HSE06 (relaxed in HSE06) gives O_i in a-Ga-Zn-O (Ga:Zn = 1:1) (at a site where it rests at charge 0 as a peroxide ion, with O bonded to Ga at 1.88 Å, Zn at 1.99 Å, and O bonded to Zn at 1.98 Å, Zn at 1.98 Å) (remark: a learned potential made the glass; not checked against measurements, and a related check on crystals missed; one site in one model) a (−/0) charge transition level below the CBM of 0.65 eV, a (2−/−) charge transition level below the CBM of 1.36 eV, a (2−/0) charge transition level above the VBM of 1.59 eV, a (−/0) charge transition level above the VBM of 1.95 eV and a (2−/−) charge transition level above the VBM of 1.24 eV. r²SCAN on HSE06 geometries gives a vacancy of Hf in monoclinic HfO2 (space group P21/c) (charge +1, spin 1/2, about C1 symmetry, nucleus: O with 3 Hf at 2.04 to 2.10 Å, 2.82 Å from the atom with the most spin) (remark: a lower, rearranged state exists; the state is in doubt) a local spin population from Voronoi analysis of 0.017 electrons. optB88-vdW on rev-vdW-DF2 geometries gives an ordered monolayer of the phosphonic acid C11H25O4P (R-PO(OH)2 → RPO3H* + ½ H2, R = 11-hydroxyundecyl) on bare Co(0001) (3.81 molecules per nm², 1 per cell) (remark: not checked against measurements) an energy of reaction per attached molecule starting from the unfunctionalised substrate and the gas (negative if downhill) of -3.09 eV. r²SCAN on r²SCAN+rVV10 geometries predicts that a C atom (in CHF2; bonded to H and 2 F, and to Si of the surface) of reacted CF2 (turned into CHF2 (with H from the slab, on Si)) on (0001)-oriented 4H-SiC with all top-layer Si atoms capped 1:1 by H (coverage 1.02 per nm²) (remark: other products may be lower) has a Bader atomic charge q(C) in the electronic ground state of 0.52 e, a net Bader charge of the core-ionized carbon atom, core-hole charge included of 0.00 e and an adsorbate's uptake of Bader electrons in response to core ionisation (overstates the charge transfer) of 0.27. transition-state theory with Eckart tunneling on ωB97M-V//ωB97X-D3(BJ) gives the ligand-exchange pathway from MoF5 + BH3 to MoHF4 + BH2F in the gas phase (remark: not checked against measurements; in ωB97M-V at 300 °C it's limited by collisions, so only an upper bound; overstated, as the saddle lies below the reactants) a log₁₀[k_∞(100 °C)/(cm³ molec⁻¹ s⁻¹)] of -9.2, a log₁₀[k_∞(200 °C)/(cm³ molec⁻¹ s⁻¹)] of -9.2, a log₁₀[k_∞(300 °C)/(cm³ molec⁻¹ s⁻¹)] of -9.1 and a log₁₀[k_∞(400 °C)/(cm³ molec⁻¹ s⁻¹)] of -9.1. rev-vdW-DF2//r²SCAN+rVV10 gives 3-hexyne adsorbed on a-Ta2O5 (4.7 OH/nm²) (1.27 nm² cell) (remark: not checked against measurements; one patch of a glass that a learned potential made; the slab has a lower form) a molecular adsorption energy (negative if bound) of -0.88 eV. PBEsol on HSE06 geometries gives the (Vac_O + Vac_O) complex in α-quartz SiO2 (space group P3_221) (charge -1, spin 1/2, about C2 symmetry, nucleus: O with 2 Si at 1.59 to 1.68 Å, 1.68 Å from the atom with the most spin, mean of 2 alike) an a_iso(¹⁷O) of 3.27 MHz, a ¹⁷O dipolar hyperfine coupling T (A∥ = a_iso + 2T) of -1.07 MHz, an eQV_zz/h at the ¹⁷O nucleus of -5.34 MHz and a local spin population from Voronoi analysis of 0.022 electrons. RPBE-D3//r²SCAN+rVV10 gives CF4 adsorbed on amorphous Al2O3 with 7.2 OH per nm² (coverage 0.90 per nm², intact) (remark: not checked against measurements; one small patch, and a learned potential made the glass; the surface is metastable, as it has a lower form; a bond of the surface opens) an adsorption energy, negative when adsorption is favourable of -0.20 eV. rev-vdW-DF2 gives Ti(N(CH3)2)4 adsorbed on Si-terminated TiSi(210) (axes b < c < a) (remark: this method missed its lab check on binding energies; some starts fell apart, so it may be short-lived) a free energy of adsorption with harmonic vibrational contributions at 200 °C and 10 Pa of -0.07 eV, a free energy of adsorption with harmonic vibrational contributions at 300 °C and 10 Pa of 0.29 eV and a free energy of adsorption with harmonic vibrational contributions at 400 °C and 10 Pa of 0.65 eV. r2SCAN predicts that wurtzite Al0.75Sc0.25N with Ga on 8.33% of the cation sites (stress-free, one quasi-random Al32Sc12Ga4N48 cell, lowest unconstrained path found for polarization reversal in 48 formula units) (remark: not checked against measurements) has a polarization switching barrier of 72.9 meV per formula unit. transition-state theory on rev-vdW-DF2//r²SCAN+rVV10 gives the reaction HfCl4 → HfCl3* + Cl* on bare TiC(100) (1.21 nm² cell, gas at 10 Pa) (remark: this method missed its lab check on sticking probabilities; the product can fall back, so it assumes a further step that takes 1 s) a log10 of the site-normalised net rate (s⁻¹) at 150 °C, parallel reactions not considered of -16.6, a log10 of the site-normalised net rate (s⁻¹) at 250 °C, parallel reactions not considered of -13.1, a log10 of the site-normalised net rate (s⁻¹) at 350 °C, parallel reactions not considered of -10.8 and a log10 of the site-normalised net rate (s⁻¹) at 450 °C, parallel reactions not considered of -9.1. ωB97X-D3(BJ) gives gaseous HfCpBr3⁻ (doublet, anion of: tribromo(cyclopentadienyl)hafnium) a minimum center–ligand bond length r(Hf–C) of 2.339 Å, a longest Hf–C distance from the central atom to a ligand of 2.521 Å, a minimum center–ligand bond length r(Hf–Br) of 2.576 Å, a longest Hf–Br distance from the central atom to a ligand of 2.612 Å, a smallest Br–Hf–Br valence angle of 95 ° and a largest bromine–hafnium–bromine bond angle of 104 °. transition-state theory on r²SCAN-D4//PBE0-D3(BJ) gives the gas-phase reaction Mo(NtBu)2(StBu)2 + SiH4 → Mo(NtBu)2H(StBu) + SiH3(StBu) (remark: not checked against measurements) a log10 of the rate per molecule in s⁻¹ at a co-reactant partial pressure of 100 Pa and 200 °C of -7.9, a log10 of the rate per molecule in s⁻¹ at a co-reactant partial pressure of 100 Pa and 300 °C of -6.2 and a log10 of the rate per molecule in s⁻¹ at a co-reactant partial pressure of 100 Pa and 400 °C of -4.9. PBE0-D3(BJ)//ωB97X-D3(BJ) predicts that the oxidative addition reaction Rh(acac)(CO) + SiH2Cl2 → RhH(SiHCl2)(acac)(CO) in the gas phase (acac: acetylacetonate) (remark: the same calculation in ωB97M-V missed its lab check on transition metals' reaction enthalpies) has a ΔH_rxn at 298 K of -186.4 kJ/mol. RPBE//rev-vdW-DF2 predicts that SiH3 adsorbed on the (111) face of iridium with an existing adlayer of 1.9 acac/nm² (1.61 nm² cell, acac: acetylacetonate) (remark: the same calculation in rev-vdW-DF2 missed its lab check on clean surfaces; a bond is so stretched that an adsorbate may be little more than its pieces) has a formation energy (reference species: SiH4(g), H2(g)) of -1.24 eV. PBEsol on r²SCAN+rVV10 geometries gives Bi on the Ba site at the 180° ferroelectric domain wall on the (100) plane in tetragonal BaTiO3 (with a and b clamped to SrTiO3, charge +1, defect at (0, 0, 0) of the non-polar parent's cell, one defect per 65 Å² of wall) (remark: not checked against measurements; the defect partly reverses its neighbours; uncorrected for its images' field, which can attract the wall) a trapping energy of the defect at the domain wall, positive if attractive of 0.001 eV and an absolute difference in defect energy between the two domains of 0.000 eV. transition-state theory on optB88-vdW//r²SCAN+rVV10 (no better than guessing on published processes) gives the initial uptake of tricarbonyl(trimethylenemethane)ruthenium after the inhibitor butanal (100 Pa; a full layer wherever it stays) on bare (001)-oriented C54 TiSi2 compared to amorphous SiO2 having 4.1 OH sites per square nanometer (precursor at 10 Pa) (remark: r2SCAN+rVV10 missed its lab check on sticking probabilities; first steps on ideal surfaces, not a film's selectivity; one patch of a glass that a learned potential made; the limits are for a further step that takes 1 s or no time; the reference surface relaxed to a lower form; the slab has a lower form; this approach missed its lab check on selectivity; uptake on TiSi2(001) is rough) a lower bound of log10 of the TiSi2(001)-to-SiO2 uptake-rate ratio at 250 °C of -17.9 and an upper-bound log10 uptake-rate ratio TiSi2(001)/SiO2 at 250 °C of -15.6. ωB97M-V//ωB97X-D3(BJ) predicts that the gas-phase dissociation AlBr3(PMe3)⁻ → AlBr2(PMe3) + Br⁻ (remark: not checked against measurements) has an energy change on dissociation at 0 K of 1.47 eV. HSE06 on r²SCAN geometries gives an O atom (neighbours Zn at 1.99 Å (which has 4 O), In at 2.12 Å (4 O), In at 2.13 Å (6 O), In at 2.45 Å (6 O); 3.62 Å from the defect) at an O vacancy holding one H (charge 0; as H on metal; the missing O was bonded to 3 In and 1 Ga; nearest metals In at 2.0 Å, Ga at 2.1 Å, In at 2.2 Å, In at 2.3 Å and Zn at 3.2 Å) in amorphous In-Ga-Zn oxide (In:Ga:Zn = 3:1:2) (remark: not checked against measurements; a learned potential made the glass; it may ionize in a larger cell; this form is never the stable one in HSE06) an isotropic hyperfine interaction constant of the ¹⁷O nucleus of -62.0 MHz, a ¹⁷O hyperfine principal value (smallest in magnitude) of -45.3 MHz, a principal ¹⁷O HFCC (middle in magnitude) of -45.6 MHz and a ¹⁷O hyperfine principal value (largest in magnitude) of -95.1 MHz. r2SCAN predicts that the In2Se3 monolayer (α-In2Se3 type) (at -4% biaxial strain, relaxed from a polar start, fourfold metal below and sixfold above) (remark: not checked against measurements; another form is lower than the polar one) has a lattice const. of 3.891 Å, a height difference h between the uppermost and lowermost atomic planes of 6.94 Å, a height of the middle anion above the metals' mean of 0.386 Å, a P_2D (out of plane, positive upward) of -12.41 pC/m, a ΔV (vacuum above minus vacuum below) of -1.401 V and a mean in-plane 2D stress (positive if tensile) of -4.85 N/m. r²SCAN + transition-state theory with r²SCAN vibrations predicts that the Ni vacancy on Si-terminated fluorite NiSi2(111) (ideal cut, lowest-energy termination) (remark: this method missed its lab check on pure metals' adatoms; a lower path may exist; a lower form of the defect may exist; this ideal face wouldn't be stable in equilibrium) has a lg D_defect (D in cm²/s, 300 °C) of -18.0. ωB97M-V//ωB97X-D3(BJ) predicts that the gas-phase dissociation In(vinyl)2⁺ → In(vinyl)⁺ + C2H3 (remark: not checked against measurements) has an energy change on dissociation at 0 K of 2.99 eV. r²SCAN+rVV10 with PBEsol's Born charges and ε∞ gives a rutile TiO2 supercell (16 formula units) containing 1 oxygen vacancy and 2 Al substituting for Ti (lowest arrangement found, (100) film at -2% biaxial strain, space group Cm, the ideal rutile cell's axes, single domain at 0 K and fixed strain) (remark: this method missed its lab check; the rutile cell can't hold a distortion that may lower it; r2SCAN+rVV10 missed a lab check of how strain shifts anatase's soft mode; undoped rutile TiO2 comes out much too soft) an electric-field-induced polarisation at 1 MV/cm along the softer of the two film-normal directions of 6.87 μC/cm2 and an energy density ∫E dP on charging to 1 MV/cm in the softer of the two out-of-plane directions of 3.40 J/cm³. PBE0-D3(BJ) gives the gas-phase reaction SiMe(OMe)3 + NH3 → Si(NH2)(OMe)3 + CH4 an enthalpy of reaction at 298 K of -61.2 kJ/mol and an entropy of reaction at 298 K and 1 bar of -10 J/(mol K). r2SCAN predicts that migration of the Cl interstitial in cubic Y2O3 (path: the lowest for long-range travel, charge -1) (remark: a rival form or path lies close; not checked against measurements) has a migration volume ΔV_m = ∂E_m/∂P of 2.2 Å³, a lowest slope of migration energy vs. tensile biaxial strain in the (001) plane among hop orientations of -65 meV/%, a dE_m/dε for in-plane biaxial strain, (001) plane (ε > 0 in tension, max. over orientations) of 58 meV/%, a min. dE_m/dε over orientations (uniaxial stress ∥ [110], tensile ε > 0) of -58 meV/% and a maximum strain derivative of the migration barrier over orientations, uniaxial stress along [110] (tensile strain positive) of 46 meV/%. CCSD(T)//ωB97X-D3(BJ) gives the dipolar dissociation (DD) channel e + MoH3 → H⁻ + [MoH2]⁺ + e (gas phase, rearranged cation) (remark: not checked against measurements) a minimum energy thermochemically required for the reaction at 0 K of 8.71 eV. PBEsol on HSE06 geometries predicts that the Ag_Ga defect in InGaZnO4 (space group P2/m) (Ga and Zn ordered in rows, charge -1, spin 1/2, about Cs symmetry, nucleus: O with 2 Zn at 1.91 Å, 1 Ga at 1.96 Å and 1 Ag at 2.23 Å, 2.23 Å from the atom with the most spin) has an a_iso(¹⁷O) of -22.3 MHz, a ¹⁷O dipolar hyperfine coupling T (A∥ = a_iso + 2T) of -12.2 MHz, an eQV_zz/h at the ¹⁷O nucleus of 0.34 MHz and a local spin population from Voronoi analysis of 0.074 electrons. r2SCAN predicts that As-doped Si3Ge (P-4m2, 1.5×10²¹ cm⁻³, 12.5% of Ge sites substituted) (ordered alloy, periodic array of neutral dopants, at the undoped r2SCAN lattice, no spin-orbit coupling) (remark: the same calculation in HSE06 missed its lab check; the sampled k-points may miss some valleys) has an electron optical effective mass (undoped host, same electron concentration, jellium background) of 0.461 m0 and an unscreened ω_p of the jellium-compensated pristine host at equal electron concentration of 2.12 eV. r2SCAN gives the F_i defect in AuAl2 (space group Fm-3m) (another low site, F next to 2 Al, 1.50 Å from the nearest ideal Al site) (remark: rough, from a coarse k-mesh) a relaxation volume of 14.2 Å³. HSE06 predicts that interstitial hydrogen in an m-HfO2(001) stack contacted on both sides by TaC(001) electrodes (1.9 Å from the electrode's outer plane at interface 1, 7.5×10¹³ per cm²) (remark: one site in one model; not checked against measurements) has an E_f(E_F,electrode) relative to molecular H2 of -0.10 eV. rev-vdW-DF2//r²SCAN+rVV10 predicts that the reaction SiH2Cl2(g) → SiHCl2* + H* (dissociative adsorption) at neighbouring atoms of two dimers in one row (bare Si and bare Si) on clean Si(001)-2×1 (2.36 nm² cell) (remark: not checked against measurements; the path was followed in a higher electronic state) has a product energy referenced to the separated reactants of -1.87 eV. LAK on r²SCAN geometries predicts that an In atom (with a share of the trapped electrons; neighbours O at 2.13, 2.17, 2.24 and 2.41 Å; nearest metal Zn at 2.53 Å; 2.88 Å from the defect) at interstitial H (charge -1; as a hydroxyl; nearest metals Zn at 2.6 Å, In at 2.7 Å, In at 2.7 Å, Zn at 2.9 Å and In at 2.9 Å) in amorphous multicomponent oxide with In, Ga and Zn cations in a mole ratio of 2:1:2 (remark: such values missed their lab check, which had only other elements; a learned potential made the glass; it may ionize in a larger cell; metals trap two of the electrons, and in HSE06 such forms are almost never as stable as charge +1) has an indium-115 quadrupolar coupling C_Q of -311 MHz and a η (EFG) of 0.12.